Calculated properties

1. orthorhombic ClCsGeI2 (space group Pmmm, No. 47): revTPSS atomic volume 38.1 Å^3/atom
2. orthorhombic Fe2GaN3 (space group Imm2, No. 44), +2.4% (100) biaxial strain: GGA-PBEsol electronic density of states near the Fermi level (within about 0.2 eV) 0.660 states/eV per atom, strain-induced change in total energy 12.84 meV per atom, mean in-plane stress (negative in compression) 8.336 GPa
3. monoclinic GePt2Si (space group Cm, No. 8): LDA electronic density of states near the Fermi level (within about 0.4 eV) 0.252 states/eV per atom
4. trigonal MoNbS8W2 (space group P3m1, No. 156), external pressure of 1 GPa: PBE+D3(BJ) unit cell dimension a 3.178 Å, lattice parameter c 23.76 Å, density 6.496 g cm⁻³, average nearest-neighbor distance 2.415 Å, shortest bond length from W to its first coordination sphere 2.410 Å, longest W–X distance (X = first-shell neighbor) 2.410 Å